Relaxed structures from a DFT study of Y on Ta's site at the 1/2⟨111⟩ 71° mixed dislocation in Ta (Im-3m)

They can include metastable forms and reference structures, such as a clean host or a free molecule. Learned potentials proposed many of the starting structures, and made any amorphous part.

The defect in the dipole's cell (Ta413Y), relaxed in PBEsol with the first 225 atoms held:
414
Lattice="30.8487 0 -0.4737 1.2608 27.9065 0.4453 0 0 8.5265" pbc="T T T"
Ta 18.21 3.347 -0.18
Ta 26.488 3.178 -0.105
Ta 22.396 5.496 -0.124
Ta 30.56 5.538 -0.113
Ta 26.447 7.771 -0.126
Ta 18.468 7.927 -0.065
Ta 14.782 10.532 0.032
Ta 14.874 15.332 0.028
Ta 7.152 10.682 0.148
Ta 10.999 13.112 0.087
Ta 3.541 8.005 0.234
Ta 10.897 8.396 0.165
Ta 4.018 3.467 0.433
Ta 8.194 5.916 0.442
Ta 8.321 1.388 0.553
Ta 16.731 1.161 0.71
Ta 12.544 3.618 0.685
Ta 20.988 3.244 0.791
Ta 25.112 5.465 0.83
Ta 16.938 5.655 0.817
Ta 29.119 7.811 0.797
Ta 29.246 3.231 0.864
Ta 21.11 7.844 0.857
Ta 17.312 10.373 0.935
Ta 13.34 8.198 1.018
Ta 13.573 13.009 0.996
Ta 13.613 17.757 0.997
Ta 9.647 20.142 1.04
Ta 13.698 22.417 1.038
Ta 9.606 24.735 1.019
Ta 5.402 26.893 0.951
Ta 6.077 8.172 1.098
Ta 9.707 10.812 1.052
Ta 9.69 15.467 1.05
Ta 13.751 26.983 1.077
Ta 2.459 5.63 1.303
Ta 2.677 1.157 1.415
Ta 6.875 3.611 1.431
Ta 11.108 1.388 1.567
Ta 19.551 1.027 1.691
Ta 15.388 3.482 1.689
Ta 11.217 5.923 1.664
Ta 23.741 3.183 1.763
Ta 27.831 5.48 1.782
Ta 19.676 5.563 1.765
Ta 23.771 7.785 1.788
Ta 19.88 10.25 1.843
Ta 15.867 8.04 1.885
Ta 8.526 8.387 1.937
Ta 16.119 12.861 1.906
Ta 16.213 17.662 1.913
Ta 8.203 26.988 1.936
Ta 12.26 10.707 1.957
Ta 8.401 13.1 2.016
Ta 12.291 15.434 1.957
Ta 8.356 17.796 2.011
Ta 12.322 20.127 1.968
Ta 16.417 22.349 1.992
Ta 8.263 22.433 1.974
Ta 12.353 24.729 1.994
Ta 4.626 10.489 2.079
Ta 16.543 26.885 2.065
Ta 0.925 7.888 2.187
Ta 1.184 3.33 2.306
Ta 5.258 5.752 2.266
Ta 5.515 1.293 2.397
Ta 9.711 3.66 2.478
Ta 13.907 1.295 2.568
Ta 26.488 3.178 2.737
Ta 18.21 3.347 2.662
Ta 22.396 5.496 2.718
Ta 30.56 5.538 2.73
Ta 14.147 5.773 2.69
Ta 26.447 7.771 2.716
Ta 18.468 7.927 2.778
Ta 14.782 10.532 2.874
Ta 10.998 13.112 2.929
Ta 14.874 15.332 2.871
Ta 10.988 17.809 2.925
Ta 14.983 20.069 2.899
Ta 10.982 22.448 2.926
Ta 6.848 24.683 2.892
Ta 10.978 27.022 2.926
Ta 10.897 8.396 3.007
Ta 7.152 10.682 2.99
Ta 15.106 24.668 2.965
Ta 3.541 8.005 3.076
Ta 4.018 3.467 3.275
Ta 8.194 5.916 3.284
Ta 8.321 1.388 3.396
Ta 12.544 3.618 3.527
Ta 16.731 1.161 3.552
Ta 20.988 3.244 3.633
Ta 29.119 7.81 3.639
Ta 29.246 3.231 3.706
Ta 25.112 5.465 3.672
Ta 16.938 5.655 3.659
Ta 21.11 7.844 3.699
Ta 17.312 10.373 3.777
Ta 13.573 13.009 3.838
Ta 13.613 17.757 3.839
Ta 5.402 26.893 3.793
Ta 6.078 8.172 3.94
Ta 13.341 8.199 3.86
Ta 9.707 10.812 3.894
Ta 9.69 15.466 3.893
Ta 9.647 20.142 3.882
Ta 13.698 22.417 3.88
Ta 9.606 24.735 3.861
Ta 13.751 26.983 3.919
Ta 2.459 5.63 4.145
Ta 2.677 1.157 4.257
Ta 6.875 3.611 4.273
Ta 11.108 1.388 4.409
Ta 19.551 1.027 4.533
Ta 15.388 3.482 4.531
Ta 11.216 5.923 4.506
Ta 23.74 3.183 4.605
Ta 27.831 5.48 4.624
Ta 19.676 5.563 4.607
Ta 23.771 7.785 4.63
Ta 15.867 8.04 4.727
Ta 19.88 10.25 4.685
Ta 16.119 12.861 4.748
Ta 8.527 8.387 4.779
Ta 12.26 10.707 4.799
Ta 12.291 15.434 4.799
Ta 16.213 17.662 4.755
Ta 12.322 20.127 4.81
Ta 16.417 22.349 4.834
Ta 8.263 22.433 4.816
Ta 12.353 24.729 4.836
Ta 8.203 26.988 4.778
Ta 4.626 10.489 4.921
Ta 8.401 13.1 4.858
Ta 8.356 17.796 4.853
Ta 16.543 26.885 4.907
Ta 0.925 7.888 5.029
Ta 1.184 3.33 5.148
Ta 5.258 5.752 5.108
Ta 5.515 1.293 5.239
Ta 9.711 3.66 5.32
Ta 13.907 1.295 5.41
Ta 18.21 3.347 5.504
Ta 14.147 5.773 5.532
Ta 26.488 3.178 5.58
Ta 22.396 5.496 5.561
Ta 30.56 5.538 5.572
Ta 26.447 7.771 5.558
Ta 18.468 7.927 5.62
Ta 14.782 10.532 5.716
Ta 14.874 15.332 5.713
Ta 14.984 20.069 5.741
Ta 6.848 24.683 5.734
Ta 10.897 8.396 5.849
Ta 7.152 10.682 5.833
Ta 10.999 13.113 5.771
Ta 10.988 17.809 5.767
Ta 10.982 22.448 5.768
Ta 15.106 24.668 5.807
Ta 10.978 27.022 5.768
Ta 3.541 8.005 5.918
Ta 4.018 3.467 6.117
Ta 8.194 5.916 6.127
Ta 8.321 1.388 6.238
Ta 16.731 1.161 6.394
Ta 12.544 3.618 6.369
Ta 20.988 3.244 6.476
Ta 29.246 3.231 6.548
Ta 25.112 5.465 6.514
Ta 16.938 5.655 6.501
Ta 21.11 7.843 6.541
Ta 29.119 7.811 6.482
Ta 17.312 10.373 6.619
Ta 5.402 26.893 6.635
Ta 13.341 8.198 6.702
Ta 9.707 10.812 6.736
Ta 13.573 13.009 6.68
Ta 9.69 15.467 6.735
Ta 13.613 17.757 6.681
Ta 9.647 20.142 6.724
Ta 13.698 22.417 6.722
Ta 9.606 24.735 6.703
Ta 6.077 8.172 6.782
Ta 13.751 26.983 6.761
Ta 2.459 5.63 6.987
Ta 2.677 1.157 7.099
Ta 6.875 3.611 7.115
Ta 11.108 1.388 7.251
Ta 11.217 5.923 7.347
Ta 19.551 1.027 7.376
Ta 23.741 3.183 7.447
Ta 15.388 3.482 7.373
Ta 19.676 5.563 7.45
Ta 27.831 5.48 7.467
Ta 23.771 7.785 7.473
Ta 19.88 10.25 7.527
Ta 15.867 8.04 7.57
Ta 8.527 8.387 7.621
Ta 12.26 10.707 7.641
Ta 16.119 12.861 7.591
Ta 12.291 15.434 7.642
Ta 16.213 17.662 7.598
Ta 8.203 26.988 7.62
Ta 8.401 13.1 7.7
Ta 8.356 17.796 7.695
Ta 12.322 20.127 7.653
Ta 16.417 22.349 7.676
Ta 8.263 22.433 7.659
Ta 12.353 24.729 7.678
Ta 16.543 26.885 7.75
Ta 4.626 10.49 7.763
Ta 0.925 7.888 7.871
Ta 1.184 3.33 7.99
Ta 5.258 5.752 7.95
Ta 5.515 1.293 8.081
Ta 9.712 3.66 8.162
Ta 13.907 1.295 8.252
Ta 14.147 5.772 8.374
Ta 10.988 17.809 8.61
Ta 14.983 20.069 8.584
Ta 10.982 22.448 8.611
Ta 6.848 24.683 8.577
Ta 15.106 24.668 8.65
Ta 10.978 27.022 8.611
Ta 22.34 0.93 -0.16
Ta 30.354 10.194 -0.191
Ta 30.259 14.947 -0.203
Ta 22.48 10.15 -0.083
Ta 26.406 12.44 -0.138
Ta 22.513 14.889 -0.082
Ta 30.696 1.025 -0.038
Ta 18.659 12.708 -0.025
Ta 19.156 22.258 0.103
Ta 3.28 12.799 0.206
Ta 23.55 24.292 0.243
Ta 19.364 26.75 0.206
Ta 27.771 26.544 0.364
Ta 28.016 22.1 0.526
Ta 25.113 0.895 0.834
Ta 25.106 10.1 0.832
Ta 29.003 12.507 0.767
Ta 25.089 14.779 0.834
Ta 28.932 17.235 0.781
Ta 25.115 19.477 0.787
Ta 21.219 12.572 0.887
Ta 17.428 15.194 0.941
Ta 21.291 17.362 0.885
Ta 17.617 19.985 0.975
Ta 5.537 22.372 1.024
Ta 1.251 24.459 0.955
Ta 5.829 12.968 1.111
Ta 5.741 17.716 1.101
Ta 1.732 19.904 1.147
Ta 21.95 22.132 1.079
Ta 17.886 24.564 1.096
Ta 2.087 10.318 1.182
Ta 1.961 15.109 1.175
Ta 22.187 26.615 1.193
Ta 26.394 24.264 1.297
Ta 30.593 26.634 1.362
Ta 30.871 22.172 1.491
Ta 27.738 10.116 1.745
Ta 27.687 14.814 1.739
Ta 31.461 17.423 1.666
Ta 27.892 0.931 1.823
Ta 23.802 12.47 1.801
Ta 23.82 17.177 1.802
Ta 19.967 15.039 1.851
Ta 27.519 19.562 1.869
Ta 20.204 19.864 1.872
Ta 4.069 24.585 1.924
Ta 4.323 20.019 2.039
Ta 0.729 12.635 2.146
Ta 4.515 15.275 2.079
Ta 24.912 21.992 2.126
Ta 20.712 24.424 2.075
Ta 24.983 26.523 2.198
Ta 29.247 24.329 2.325
Ta 30.259 14.945 2.642
Ta 30.005 19.746 2.638
Ta 22.34 0.929 2.681
Ta 30.353 10.194 2.65
Ta 26.404 12.442 2.705
Ta 26.377 17.104 2.704
Ta 22.717 19.692 2.726
Ta 30.697 1.027 2.804
Ta 22.481 10.151 2.759
Ta 18.658 12.708 2.817
Ta 22.514 14.89 2.763
Ta 18.77 17.532 2.824
Ta 2.579 26.763 2.817
Ta 2.795 22.285 2.923
Ta 19.159 22.256 2.944
Ta 3.28 12.799 3.048
Ta 7.092 15.405 2.988
Ta 3.157 17.589 3.043
Ta 6.977 20.101 2.957
Ta 19.366 26.748 3.048
Ta 23.557 24.29 3.084
Ta 27.772 26.541 3.207
Ta 27.956 22.026 3.309
Ta 29.001 12.509 3.608
Ta 28.929 17.243 3.608
Ta 25.144 19.502 3.613
Ta 25.112 0.896 3.675
Ta 25.107 10.1 3.675
Ta 21.217 12.571 3.73
Ta 25.095 14.792 3.673
Ta 21.293 17.36 3.724
Ta 17.428 15.194 3.783
Ta 17.614 19.986 3.815
Ta 1.249 24.457 3.796
Ta 5.74 17.716 3.943
Ta 21.968 22.132 3.919
Ta 5.539 22.372 3.866
Ta 17.887 24.563 3.938
Ta 2.086 10.318 4.025
Ta 5.828 12.968 3.953
Ta 1.959 15.116 4.016
Ta 1.702 19.905 3.988
Ta 22.19 26.612 4.035
Ta 26.388 24.262 4.139
Ta 30.59 26.632 4.202
Ta 30.863 22.172 4.329
Ta 31.459 17.421 4.512
Ta 27.738 10.117 4.586
Ta 23.802 12.471 4.642
Ta 27.693 14.814 4.581
Ta 23.814 17.182 4.643
Ta 27.533 19.555 4.62
Ta 27.891 0.93 4.665
Ta 19.967 15.04 4.694
Ta 20.205 19.865 4.71
Ta 4.068 24.584 4.767
Ta 4.514 15.276 4.921
Ta 4.319 20.021 4.877
Ta 20.715 24.425 4.917
Ta 0.728 12.637 4.987
Ta 24.945 21.985 4.989
Ta 24.979 26.532 5.037
Ta 29.253 24.343 5.16
Ta 22.339 0.931 5.525
Ta 30.354 10.194 5.493
Ta 26.403 12.442 5.546
Ta 30.263 14.941 5.482
Ta 26.368 17.094 5.53
Ta 30.026 19.75 5.469
Ta 30.696 1.026 5.646
Ta 22.481 10.151 5.602
Ta 22.514 14.886 5.604
Ta 22.693 19.692 5.569
Ta 18.658 12.708 5.659
Ta 18.769 17.53 5.665
Ta 2.576 26.761 5.659
Ta 7.092 15.406 5.83
Ta 6.974 20.101 5.8
Ta 2.798 22.283 5.765
Ta 19.158 22.257 5.786
Ta 3.279 12.799 5.89
Ta 3.158 17.592 5.882
Ta 23.555 24.292 5.925
Ta 19.365 26.75 5.889
Ta 27.968 22.131 6.079
Ta 27.765 26.546 6.053
Ta 28.938 17.222 6.436
Ta 25.078 19.477 6.43
Ta 25.113 0.899 6.518
Ta 25.107 10.099 6.516
Ta 29.001 12.506 6.451
Ta 25.094 14.789 6.514
Ta 21.218 12.572 6.572
Ta 17.428 15.194 6.625
Ta 21.289 17.357 6.572
Ta 1.25 24.454 6.642
Ta 17.617 19.984 6.657
Ta 5.538 22.373 6.709
Ta 5.828 12.969 6.794
Ta 5.741 17.715 6.785
Ta 1.71 19.905 6.827
Ta 21.946 22.136 6.763
Ta 17.887 24.564 6.78
Ta 2.087 10.317 6.867
Ta 1.962 15.114 6.861
Ta 22.187 26.614 6.877
Ta 26.379 24.267 6.982
Ta 30.593 26.634 7.047
Ta 30.827 22.152 7.175
Ta 31.456 17.42 7.349
Ta 27.738 10.115 7.429
Ta 27.691 14.807 7.423
Ta 27.892 0.933 7.507
Ta 23.802 12.469 7.483
Ta 19.966 15.039 7.536
Ta 23.826 17.18 7.487
Y 27.513 19.685 7.508
Ta 20.199 19.864 7.558
Ta 4.07 24.586 7.608
Ta 4.325 20.022 7.717
Ta 0.728 12.636 7.832
Ta 4.516 15.276 7.763
Ta 24.843 21.996 7.817
Ta 20.708 24.429 7.759
Ta 24.983 26.53 7.878
Ta 29.244 24.337 8.01
Ta 26.372 17.06 8.401
Ta 22.707 19.694 8.414
Ta 30.097 19.721 8.37
Ta 18.769 17.529 8.507
Ta 2.579 26.763 8.5
Ta 6.977 20.1 8.642
Ta 2.795 22.29 8.601
Ta 7.092 15.405 8.672
Ta 3.16 17.585 8.721

The defect in the dipole's cell (Ta413Y), relaxed in PBEsol with the first 219 atoms held:
414
Lattice="30.8487 0 -0.4737 1.2608 27.9065 0.4453 0 0 8.5265" pbc="T T T"
Ta 18.21 3.347 -0.18
Ta 26.488 3.178 -0.105
Ta 22.396 5.496 -0.124
Ta 30.56 5.538 -0.113
Ta 26.447 7.771 -0.126
Ta 18.468 7.927 -0.065
Ta 30.692 1.021 -0.037
Ta 14.782 10.532 0.032
Ta 7.152 10.682 0.148
Ta 10.999 13.112 0.087
Ta 7.092 15.407 0.147
Ta 3.541 8.005 0.234
Ta 10.897 8.396 0.165
Ta 4.018 3.467 0.433
Ta 8.194 5.916 0.442
Ta 8.321 1.388 0.553
Ta 16.731 1.161 0.71
Ta 12.544 3.618 0.685
Ta 20.988 3.244 0.791
Ta 25.112 5.465 0.83
Ta 16.938 5.655 0.817
Ta 29.119 7.811 0.797
Ta 29.246 3.231 0.864
Ta 21.11 7.844 0.857
Ta 17.312 10.373 0.935
Ta 13.34 8.198 1.018
Ta 13.573 13.009 0.996
Ta 13.613 17.757 0.997
Ta 9.647 20.142 1.04
Ta 5.534 22.376 1.026
Ta 13.698 22.417 1.038
Ta 9.606 24.735 1.019
Ta 5.402 26.893 0.951
Ta 6.077 8.172 1.098
Ta 9.707 10.812 1.052
Ta 5.829 12.969 1.112
Ta 9.69 15.467 1.05
Ta 5.74 17.719 1.105
Ta 13.751 26.983 1.077
Ta 2.086 10.318 1.183
Ta 2.459 5.63 1.303
Ta 2.677 1.157 1.415
Ta 6.875 3.611 1.431
Ta 11.108 1.388 1.567
Ta 15.388 3.482 1.689
Ta 11.217 5.923 1.664
Ta 23.741 3.183 1.763
Ta 27.831 5.48 1.782
Ta 19.676 5.563 1.765
Ta 23.771 7.785 1.788
Ta 15.867 8.04 1.885
Ta 8.526 8.387 1.937
Ta 8.203 26.988 1.936
Ta 12.26 10.707 1.957
Ta 8.401 13.1 2.016
Ta 12.291 15.434 1.957
Ta 8.356 17.796 2.011
Ta 12.322 20.127 1.968
Ta 8.263 22.433 1.974
Ta 12.353 24.729 1.994
Ta 4.626 10.489 2.079
Ta 0.925 7.888 2.187
Ta 1.184 3.33 2.306
Ta 5.258 5.752 2.266
Ta 5.515 1.293 2.397
Ta 9.711 3.66 2.478
Ta 13.907 1.295 2.568
Ta 26.488 3.178 2.737
Ta 18.21 3.347 2.662
Ta 22.396 5.496 2.718
Ta 30.56 5.538 2.73
Ta 14.147 5.773 2.69
Ta 26.447 7.771 2.716
Ta 30.692 1.021 2.806
Ta 18.468 7.927 2.778
Ta 14.782 10.532 2.874
Ta 10.998 13.112 2.929
Ta 10.988 17.809 2.925
Ta 10.982 22.448 2.926
Ta 6.848 24.683 2.892
Ta 10.978 27.022 2.926
Ta 10.897 8.396 3.007
Ta 7.152 10.682 2.99
Ta 7.092 15.407 2.989
Ta 6.974 20.103 2.959
Ta 3.541 8.005 3.076
Ta 4.018 3.467 3.275
Ta 8.194 5.916 3.284
Ta 8.321 1.388 3.396
Ta 12.544 3.618 3.527
Ta 16.731 1.161 3.552
Ta 20.988 3.244 3.633
Ta 29.119 7.81 3.639
Ta 29.246 3.231 3.706
Ta 25.112 5.465 3.672
Ta 16.938 5.655 3.659
Ta 21.11 7.844 3.699
Ta 17.312 10.373 3.777
Ta 13.573 13.009 3.838
Ta 13.613 17.757 3.839
Ta 5.402 26.893 3.793
Ta 6.078 8.172 3.94
Ta 13.341 8.199 3.86
Ta 9.707 10.812 3.894
Ta 9.69 15.466 3.893
Ta 5.74 17.719 3.947
Ta 9.647 20.142 3.882
Ta 5.534 22.376 3.869
Ta 13.698 22.417 3.88
Ta 9.606 24.735 3.861
Ta 13.751 26.983 3.919
Ta 2.086 10.318 4.026
Ta 5.829 12.969 3.954
Ta 2.459 5.63 4.145
Ta 2.677 1.157 4.257
Ta 6.875 3.611 4.273
Ta 11.108 1.388 4.409
Ta 15.388 3.482 4.531
Ta 11.216 5.923 4.506
Ta 23.74 3.183 4.605
Ta 27.831 5.48 4.624
Ta 19.676 5.563 4.607
Ta 23.771 7.785 4.63
Ta 15.867 8.04 4.727
Ta 8.527 8.387 4.779
Ta 12.26 10.707 4.799
Ta 12.291 15.434 4.799
Ta 12.322 20.127 4.81
Ta 8.263 22.433 4.816
Ta 12.353 24.729 4.836
Ta 8.203 26.988 4.778
Ta 4.626 10.489 4.921
Ta 8.401 13.1 4.858
Ta 8.356 17.796 4.853
Ta 0.925 7.888 5.029
Ta 1.184 3.33 5.148
Ta 5.258 5.752 5.108
Ta 5.515 1.293 5.239
Ta 9.711 3.66 5.32
Ta 13.907 1.295 5.41
Ta 18.21 3.347 5.504
Ta 14.147 5.773 5.532
Ta 30.692 1.021 5.648
Ta 26.488 3.178 5.58
Ta 22.396 5.496 5.561
Ta 30.56 5.538 5.572
Ta 26.447 7.771 5.558
Ta 18.468 7.927 5.62
Ta 14.782 10.532 5.716
Ta 6.848 24.683 5.734
Ta 10.897 8.396 5.849
Ta 7.152 10.682 5.833
Ta 10.999 13.113 5.771
Ta 7.092 15.407 5.831
Ta 10.988 17.809 5.767
Ta 6.974 20.103 5.801
Ta 10.982 22.448 5.768
Ta 10.978 27.022 5.768
Ta 3.541 8.005 5.918
Ta 4.018 3.467 6.117
Ta 8.194 5.916 6.127
Ta 8.321 1.388 6.238
Ta 16.731 1.161 6.394
Ta 12.544 3.618 6.369
Ta 20.988 3.244 6.476
Ta 29.246 3.231 6.548
Ta 25.112 5.465 6.514
Ta 16.938 5.655 6.501
Ta 21.11 7.843 6.541
Ta 29.119 7.811 6.482
Ta 17.312 10.373 6.619
Ta 5.402 26.893 6.635
Ta 13.341 8.198 6.702
Ta 9.707 10.812 6.736
Ta 13.573 13.009 6.68
Ta 9.69 15.467 6.735
Ta 13.613 17.757 6.681
Ta 9.647 20.142 6.724
Ta 5.534 22.376 6.711
Ta 13.698 22.417 6.722
Ta 9.606 24.735 6.703
Ta 6.077 8.172 6.782
Ta 5.829 12.969 6.796
Ta 5.74 17.719 6.789
Ta 13.751 26.983 6.761
Ta 2.086 10.318 6.868
Ta 2.459 5.63 6.987
Ta 2.677 1.157 7.099
Ta 6.875 3.611 7.115
Ta 11.108 1.388 7.251
Ta 11.217 5.923 7.347
Ta 23.741 3.183 7.447
Ta 15.388 3.482 7.373
Ta 19.676 5.563 7.45
Ta 27.831 5.48 7.467
Ta 23.771 7.785 7.473
Ta 15.867 8.04 7.57
Ta 8.527 8.387 7.621
Ta 12.26 10.707 7.641
Ta 12.291 15.434 7.642
Ta 8.203 26.988 7.62
Ta 8.401 13.1 7.7
Ta 8.356 17.796 7.695
Ta 12.322 20.127 7.653
Ta 8.263 22.433 7.659
Ta 12.353 24.729 7.678
Ta 4.626 10.49 7.763
Ta 0.925 7.888 7.871
Ta 1.184 3.33 7.99
Ta 5.258 5.752 7.95
Ta 5.515 1.293 8.081
Ta 9.712 3.66 8.162
Ta 13.907 1.295 8.252
Ta 14.147 5.772 8.374
Ta 10.988 17.809 8.61
Ta 6.974 20.103 8.643
Ta 10.982 22.448 8.611
Ta 6.848 24.683 8.577
Ta 10.978 27.022 8.611
Ta 22.342 0.936 -0.164
Ta 30.353 10.19 -0.191
Ta 30.268 14.934 -0.196
Ta 22.478 10.154 -0.083
Ta 26.4 12.439 -0.135
Ta 22.521 14.902 -0.078
Ta 18.659 12.711 -0.024
Ta 14.873 15.33 0.029
Ta 19.148 22.265 0.107
Ta 3.281 12.796 0.207
Ta 23.529 24.327 0.231
Ta 19.352 26.756 0.203
Ta 27.926 22.002 0.444
Ta 27.776 26.532 0.358
Y 25.231 19.66 0.746
Ta 25.119 0.899 0.827
Ta 25.103 10.101 0.832
Ta 29 12.498 0.768
Ta 25.092 14.789 0.83
Ta 28.942 17.213 0.766
Ta 21.217 12.579 0.886
Ta 17.43 15.197 0.943
Ta 21.316 17.371 0.893
Ta 17.617 19.983 0.987
Ta 1.226 24.447 0.95
Ta 21.962 22.128 1.066
Ta 17.875 24.568 1.095
Ta 1.969 15.106 1.178
Ta 1.724 19.903 1.152
Ta 22.175 26.63 1.186
Ta 26.388 24.269 1.262
Ta 30.579 26.619 1.357
Ta 30.84 22.162 1.482
Ta 19.547 1.032 1.693
Ta 27.735 10.113 1.745
Ta 27.69 14.802 1.739
Ta 31.482 17.406 1.674
Ta 27.894 0.927 1.818
Ta 19.879 10.249 1.844
Ta 23.8 12.475 1.8
Ta 23.83 17.188 1.815
Ta 27.665 19.492 1.837
Ta 16.119 12.861 1.908
Ta 19.972 15.049 1.852
Ta 16.21 17.659 1.917
Ta 20.216 19.868 1.88
Ta 4.059 24.583 1.924
Ta 4.325 20.025 2.047
Ta 16.415 22.349 1.993
Ta 0.729 12.63 2.146
Ta 4.519 15.274 2.082
Ta 20.686 24.437 2.066
Ta 16.537 26.886 2.065
Ta 24.828 22.118 2.173
Ta 24.992 26.545 2.184
Ta 29.216 24.302 2.319
Ta 30.268 14.931 2.644
Ta 22.343 0.934 2.678
Ta 30.352 10.191 2.651
Ta 26.402 12.441 2.708
Ta 26.4 17.09 2.723
Ta 30.062 19.728 2.669
Ta 22.478 10.154 2.76
Ta 18.66 12.712 2.818
Ta 22.517 14.895 2.764
Ta 18.777 17.536 2.827
Ta 22.732 19.715 2.765
Ta 2.566 26.757 2.814
Ta 14.873 15.331 2.872
Ta 14.983 20.068 2.9
Ta 2.785 22.284 2.925
Ta 19.146 22.258 2.943
Ta 3.165 17.589 3.046
Ta 15.104 24.667 2.965
Ta 19.355 26.754 3.044
Ta 3.282 12.796 3.05
Ta 23.522 24.331 3.08
Ta 27.779 26.534 3.199
Ta 27.845 21.993 3.275
Ta 29.001 12.5 3.609
Ta 28.954 17.214 3.609
Ta 25.217 19.539 3.63
Ta 25.119 0.897 3.67
Ta 25.103 10.102 3.675
Ta 21.218 12.579 3.73
Ta 25.09 14.797 3.671
Ta 21.314 17.373 3.73
Ta 17.432 15.198 3.785
Ta 17.623 19.983 3.827
Ta 1.22 24.443 3.793
Ta 21.923 22.149 3.912
Ta 17.876 24.567 3.937
Ta 1.968 15.106 4.02
Ta 1.718 19.904 3.999
Ta 22.177 26.627 4.031
Ta 26.379 24.263 4.106
Ta 30.577 26.618 4.199
Ta 30.821 22.158 4.325
Ta 19.546 1.032 4.535
Ta 31.479 17.409 4.522
Ta 27.735 10.113 4.587
Ta 23.801 12.478 4.643
Ta 27.69 14.805 4.581
Ta 23.839 17.211 4.641
Ta 27.894 0.926 4.662
Ta 19.879 10.249 4.686
Ta 16.119 12.861 4.749
Ta 19.976 15.051 4.697
Ta 27.6 19.514 4.653
Ta 20.225 19.868 4.719
Ta 16.211 17.66 4.759
Ta 16.414 22.347 4.837
Ta 4.058 24.583 4.766
Ta 4.518 15.275 4.924
Ta 4.327 20.027 4.889
Ta 24.834 22.013 4.943
Ta 20.686 24.44 4.911
Ta 16.537 26.887 4.907
Ta 0.73 12.629 4.988
Ta 24.987 26.539 5.029
Ta 29.214 24.299 5.16
Ta 22.341 0.935 5.52
Ta 30.353 10.191 5.493
Ta 26.401 12.441 5.549
Ta 30.268 14.934 5.486
Ta 26.391 17.099 5.549
Ta 30.039 19.727 5.511
Ta 22.479 10.154 5.602
Ta 22.521 14.901 5.604
Ta 22.756 19.714 5.595
Ta 18.659 12.712 5.66
Ta 14.873 15.33 5.714
Ta 18.778 17.533 5.666
Ta 14.98 20.067 5.742
Ta 2.566 26.756 5.656
Ta 2.784 22.284 5.767
Ta 19.149 22.26 5.785
Ta 15.104 24.668 5.808
Ta 3.282 12.796 5.893
Ta 3.165 17.591 5.887
Ta 23.527 24.318 5.916
Ta 19.351 26.757 5.886
Ta 27.776 26.525 6.038
Ta 27.878 21.999 6.136
Ta 29.001 12.5 6.45
Ta 25.23 19.546 6.388
Ta 25.118 0.895 6.511
Ta 25.103 10.101 6.516
Ta 25.097 14.796 6.514
Ta 28.948 17.209 6.451
Ta 21.216 12.577 6.571
Ta 17.431 15.197 6.627
Ta 21.311 17.375 6.576
Ta 1.223 24.442 6.634
Ta 17.619 19.98 6.665
Ta 21.916 22.15 6.75
Ta 1.718 19.903 6.837
Ta 17.875 24.567 6.78
Ta 1.968 15.106 6.863
Ta 26.374 24.265 6.948
Ta 22.174 26.63 6.871
Ta 30.579 26.619 7.041
Ta 30.835 22.158 7.166
Ta 19.547 1.031 7.377
Ta 27.736 10.114 7.43
Ta 27.696 14.792 7.419
Ta 31.48 17.412 7.361
Ta 27.894 0.926 7.503
Ta 19.879 10.249 7.528
Ta 23.799 12.475 7.484
Ta 19.974 15.044 7.538
Ta 23.836 17.202 7.468
Ta 27.632 19.49 7.478
Ta 16.118 12.86 7.592
Ta 16.21 17.66 7.601
Ta 20.195 19.866 7.559
Ta 4.059 24.583 7.608
Ta 4.324 20.025 7.729
Ta 24.775 22.09 7.727
Ta 16.415 22.347 7.678
Ta 16.538 26.887 7.749
Ta 0.728 12.63 7.831
Ta 4.519 15.274 7.766
Ta 20.685 24.443 7.753
Ta 24.987 26.542 7.872
Ta 29.22 24.301 8.001
Ta 26.397 17.053 8.377
Ta 22.666 19.687 8.389
Ta 30.048 19.731 8.351
Ta 18.775 17.529 8.514
Ta 2.568 26.757 8.498
Ta 14.981 20.067 8.584
Ta 2.786 22.286 8.608
Ta 15.104 24.667 8.649
Ta 3.166 17.589 8.73
